DFT results

r2SCAN meta-GGA predicts that In substituting for Si (10-fold site) in TiTaGe2Si2 [C2] (8.33% In) has a density of states within about 0.4 eV of the Fermi energy of 0.289 states/eV per atom. r2SCAN+rVV10 predicts that a two-dimensional structure of Mo3Se4S2 (remark: doubtful: it includes the strain energy of another functional's geometry) has a ΔE_mix vs. isostructural 2D MoSe2 and 2D MoS2 of -1.891 meV per atom. DFT (PBE) predicts that gallium replacing magnesium in Be3MgO4 [I-42m] (1 in 8) has a calculated largest energy gap near the Fermi level of 4.506 eV and a calculated E_LUMO − E_HOMO of 0.033 eV. r2SCAN meta-GGA gives AlW2(001) [Fmmm] (13.1 Å film) (remark: doubtful: it includes the strain energy of another functional's geometry) a γ_surf of 4.0 J m⁻². AM05 gives zinc replacing platinum in cubic Laves phase CaPt2 (1 in 16) (remark: doubtful: it includes the strain energy of another functional's geometry) a substitution energy of 0.1 eV. r2SCAN meta-GGA predicts that In2AlGaP3As [Pmm2] has a total (electronic + ionic) dielectric constant of 12. HSE06@PBE gives In2Al3P5(100) [Imm2] (8.0 Å film) a calculated lowest direct band-gap energy E_dir of 2.120 eV. r2SCAN meta-GGA predicts that the (100) surface of WAs2 [C2/m] (4.0 Å film) has a work function of 4.6 eV. rVV10 gives a two-dimensional structure of 2H-tantalum(IV) sulfide [P63/mmc] (4 layers) a density of states within about 0.2 eV of the Fermi energy of 0.824 states/eV per atom. DFT (PBE) predicts that YScN2(100) [P4/nmm] (10.1 Å film) has an ionization potential of 3.0 eV. PBE0@PBE gives the (100) surface of MgZnF4 [Cmmm] (16.8 Å film) an ionization potential of 11.2 eV. DFT-LDA gives a neutral selenium vacancy defect (site 1 of 3) in Hf2ZrSe6 [P-3m1] (36-atom cell, from the pure elements) (remark: doubtful: it includes the strain energy of another functional's geometry) a formation energy of 4.1 eV.